Calculated properties

## bare (111)-oriented iridium surface, surface Ir atom (bonded to 9 Ir, and to Br of the adsorbate; 0.1 Å above the adsorbate-free surface's top heavy atom; one of 3 alike) beside intact adsorbed SiBr4, 0.98 nm⁻² coverage
r2SCAN ΔSCF on r2SCAN+rVV10 geometries results
remark: its lab check passed, but had no case like this; at best metastable, as a reacted form is lower
binding energy of the Ir 4f7/2 photoemission line (zero at the Fermi level, calibrated using one measured line): 60.61 eV
Ir 4f7/2 chemical shift referenced to the substrate's own Ir 4f7/2 line: -0.20 eV
Ir 4f7/2 BE shift from the substrate line (initial-state part only): -0.29 eV
ΔBE_final(Ir 4f7/2) vs. substrate peak: 0.09 eV